Boltzmann equation in the hybrid HSE06 predicts that rhombohedral HfO$_6$Sr$_4$ (space group R$\bar{3}$c) has an off-diagonal share of the lattice thermal conductivity at 300 K in an HSE06 BTE calculation of 17.83 %, a ratio of largest to smallest principal lattice thermal conductivity at 300 K from the phonon Boltzmann equation at the HSE06 level of 1.52, a lowest principal lattice thermal conductivity κ$_{lat}$ at T = 300 K with the HSE06 hybrid functional of 2.20 W m-1 K-1, a phonon ⟨Γ/ω⟩ at 300 K (HSE06, BTE) of 3.16 % and an average lattice thermal conductivity at 300 K from the Boltzmann transport equation (HSE06) of 2.61 W m-1 K-1.
Boltzmann equation in the hybrid HSE06 predicts that CuGa2AsSe2 (space group I-4m2) has an off-diagonal share of the lattice thermal conductivity at 300 K in an HSE06 BTE calculation of 1.09 %, a ratio of largest to smallest principal lattice thermal conductivity at 300 K from the phonon Boltzmann equation at the HSE06 level of 1.56, a lattice contribution to the thermal conductivity at 300 K, minimized over direction (Boltzmann equation, HSE06 hybrid functional) of 6.28 W m-1 K-1, a mode-averaged phonon linewidth normalized by frequency at 300 K with the HSE06 hybrid functional of 1.5 % and an average lattice thermal conductivity at 300 K from the Boltzmann transport equation (HSE06) of 8.61 W m-1 K-1.
Boltzmann equation in the hybrid HSE06 predicts that güggenite (Cu$_2$MgO$_3$) has an off-diagonal share of the lattice thermal conductivity at 300 K in an HSE06 BTE calculation of 2.08 % and a phonon ⟨Γ/ω⟩ at 300 K (HSE06, BTE) of 1.67 %.
Boltzmann equation in the hybrid HSE06 gives tetragonal AlGa$_3$N$_4$ (space group I$\bar{4}$2m) an off-diagonal share of the lattice thermal conductivity at 300 K in an HSE06 BTE calculation of 0.14 %, a ratio of largest to smallest principal lattice thermal conductivity at 300 K from the phonon Boltzmann equation at the HSE06 level of 1.02, a lattice contribution to the thermal conductivity at 300 K, minimized over direction (Boltzmann equation, HSE06 hybrid functional) of 120.81 W m-1 K-1, a phonon ⟨Γ/ω⟩ at 300 K (HSE06, BTE) of 0.33 % and an orientation-averaged phonon thermal conductivity at 300 K calculated with the HSE06 hybrid functional of 122.3 W m-1 K-1.
Boltzmann equation in the hybrid HSE06 predicts that monoclinic Hf$_2$Lu$_2$O$_7$ (space group C2/m) has an off-diagonal share of the lattice thermal conductivity at 300 K in an HSE06 BTE calculation of 5.64 %, a ratio of largest to smallest principal lattice thermal conductivity at 300 K from the phonon Boltzmann equation at the HSE06 level of 1.09, a lattice contribution to the thermal conductivity at 300 K, minimized over direction (Boltzmann equation, HSE06 hybrid functional) of 5.33 W m-1 K-1, a mode-averaged phonon linewidth normalized by frequency at 300 K with the HSE06 hybrid functional of 3.1 % and an orientation-averaged phonon thermal conductivity at 300 K calculated with the HSE06 hybrid functional of 5.51 W m-1 K-1.
Boltzmann equation in the hybrid HSE06 predicts that triclinic Al$_2$Fe$_3$Si$_3$ (space group P$\bar{1}$) has an off-diagonal share of the lattice thermal conductivity at 300 K in an HSE06 BTE calculation of 2.93 %, a ratio of largest to smallest principal lattice thermal conductivity at 300 K from the phonon Boltzmann equation at the HSE06 level of 1.24, a lattice contribution to the thermal conductivity at 300 K, minimized over direction (Boltzmann equation, HSE06 hybrid functional) of 12.14 W m-1 K-1, a phonon ⟨Γ/ω⟩ at 300 K (HSE06, BTE) of 0.63 % and an orientation-averaged phonon thermal conductivity at 300 K calculated with the HSE06 hybrid functional of 13.86 W m-1 K-1.
Boltzmann equation in the hybrid HSE06 predicts that rhombohedral AlO$_3$Sc (space group R3m) has an off-diagonal share of the lattice thermal conductivity at 300 K in an HSE06 BTE calculation of 1.30 %, a ratio of largest to smallest principal lattice thermal conductivity at 300 K from the phonon Boltzmann equation at the HSE06 level of 1.19, a lattice contribution to the thermal conductivity at 300 K, minimized over direction (Boltzmann equation, HSE06 hybrid functional) of 19.40 W m-1 K-1, a phonon ⟨Γ/ω⟩ at 300 K (HSE06, BTE) of 1.43 %, an average lattice thermal conductivity at 300 K from the Boltzmann transport equation (HSE06) of 21.80 W m-1 K-1 and an average lattice thermal conductivity at 300 K for a grain size of 20 nm (HSE06) of 8 W m-1 K-1.
Boltzmann equation in the hybrid HSE06 predicts that hexagonal MgS (space group P6$_3$/mmc) has an off-diagonal share of the lattice thermal conductivity at 300 K in an HSE06 BTE calculation of 1.05 %, a ratio of largest to smallest principal lattice thermal conductivity at 300 K from the phonon Boltzmann equation at the HSE06 level of 1.85, a lattice contribution to the thermal conductivity at 300 K, minimized over direction (Boltzmann equation, HSE06 hybrid functional) of 13.05 W m-1 K-1, a phonon ⟨Γ/ω⟩ at 300 K (HSE06, BTE) of 1.91 % and an orientation-averaged phonon thermal conductivity at 300 K calculated with the HSE06 hybrid functional of 16.8 W m-1 K-1.
Boltzmann equation in the hybrid HSE06 predicts that monoclinic Ga$_2$O$_6$RhSc (space group P2$_1$/m) has an off-diagonal share of the lattice thermal conductivity at 300 K in an HSE06 BTE calculation of 1.15 %, a ratio of largest to smallest principal lattice thermal conductivity at 300 K from the phonon Boltzmann equation at the HSE06 level of 3.01, a lattice contribution to the thermal conductivity at 300 K, minimized over direction (Boltzmann equation, HSE06 hybrid functional) of 14.71 W m-1 K-1, a phonon ⟨Γ/ω⟩ at 300 K (HSE06, BTE) of 0.73 % and an orientation-averaged phonon thermal conductivity at 300 K calculated with the HSE06 hybrid functional of 26.9 W m-1 K-1.
Boltzmann equation in the hybrid HSE06 gives MgCdSi2As4 (space group I-4) an off-diagonal share of the lattice thermal conductivity at 300 K in an HSE06 BTE calculation of 0.68 %, a lattice thermal conductivity anisotropy κ$_{max}$/κ$_{min}$ at 300 K (HSE06) of 1.1, a lowest principal lattice thermal conductivity κ$_{lat}$ at T = 300 K with the HSE06 hybrid functional of 9.70 W m-1 K-1, a mode-averaged phonon linewidth normalized by frequency at 300 K with the HSE06 hybrid functional of 0.7 % and an average lattice thermal conductivity at 300 K from the Boltzmann transport equation (HSE06) of 10.54 W m-1 K-1.
Boltzmann equation in the hybrid HSE06 predicts that rhombohedral CHf$_3$KN$_4$Y (space group R3m) has an off-diagonal share of the lattice thermal conductivity at 300 K in an HSE06 BTE calculation of 1.99 %, a lattice thermal conductivity anisotropy κ$_{max}$/κ$_{min}$ at 300 K (HSE06) of 5.9, a lowest principal lattice thermal conductivity κ$_{lat}$ at T = 300 K with the HSE06 hybrid functional of 2.91 W m-1 K-1, a mode-averaged phonon linewidth normalized by frequency at 300 K with the HSE06 hybrid functional of 1.3 % and an average lattice thermal conductivity at 300 K from the Boltzmann transport equation (HSE06) of 12.32 W m-1 K-1.
Boltzmann equation in the hybrid HSE06 predicts that triclinic CuO$_6$Y$_3$ (space group P$\bar{1}$) has an off-diagonal share of the lattice thermal conductivity at 300 K in an HSE06 BTE calculation of 6.87 %, a lattice thermal conductivity anisotropy κ$_{max}$/κ$_{min}$ at 300 K (HSE06) of 1.4, a lowest principal lattice thermal conductivity κ$_{lat}$ at T = 300 K with the HSE06 hybrid functional of 5.09 W m-1 K-1, a mode-averaged phonon linewidth normalized by frequency at 300 K with the HSE06 hybrid functional of 3.2 % and an average lattice thermal conductivity at 300 K from the Boltzmann transport equation (HSE06) of 6.17 W m-1 K-1.
Boltzmann equation in the hybrid HSE06 gives orthorhombic O$_5$Sr$_2$Tl$_2$ (space group Cmc2$_1$) an off-diagonal share of the lattice thermal conductivity at 300 K in an HSE06 BTE calculation of 24.22 %, a lattice thermal conductivity anisotropy κ$_{max}$/κ$_{min}$ at 300 K (HSE06) of 1.6, a lowest principal lattice thermal conductivity κ$_{lat}$ at T = 300 K with the HSE06 hybrid functional of 1.36 W m-1 K-1, a mode-averaged phonon linewidth normalized by frequency at 300 K with the HSE06 hybrid functional of 6.2 % and an average lattice thermal conductivity at 300 K from the Boltzmann transport equation (HSE06) of 1.66 W m-1 K-1.
Boltzmann equation in the hybrid HSE06 gives rhombohedral RbS$_2$Sc (space group R$\bar{3}$m) an off-diagonal share of the lattice thermal conductivity at 300 K in an HSE06 BTE calculation of 2.39 %, a ratio of largest to smallest principal lattice thermal conductivity at 300 K from the phonon Boltzmann equation at the HSE06 level of 1.54, a lowest principal lattice thermal conductivity κ$_{lat}$ at T = 300 K with the HSE06 hybrid functional of 3.40 W m-1 K-1, a phonon ⟨Γ/ω⟩ at 300 K (HSE06, BTE) of 1.95 % and an average lattice thermal conductivity at 300 K from the Boltzmann transport equation (HSE06) of 4.58 W m-1 K-1.
Boltzmann equation in the hybrid HSE06 predicts that triclinic Be$_5$HgI$_{12}$ (space group P1) has an off-diagonal share of the lattice thermal conductivity at 300 K in an HSE06 BTE calculation of 41.00 %, a ratio of largest to smallest principal lattice thermal conductivity at 300 K from the phonon Boltzmann equation at the HSE06 level of 2.26, a lattice contribution to the thermal conductivity at 300 K, minimized over direction (Boltzmann equation, HSE06 hybrid functional) of 0.13 W m-1 K-1, a phonon ⟨Γ/ω⟩ at 300 K (HSE06, BTE) of 5.00 % and an orientation-averaged phonon thermal conductivity at 300 K calculated with the HSE06 hybrid functional of 0.22 W m-1 K-1.
Boltzmann equation in the hybrid HSE06 predicts that monoclinic Mg$_2$MnNb$_2$O$_8$ (space group C2/c) has an off-diagonal share of the lattice thermal conductivity at 300 K in an HSE06 BTE calculation of 15.00 % and a phonon ⟨Γ/ω⟩ at 300 K (HSE06, BTE) of 2.10 %.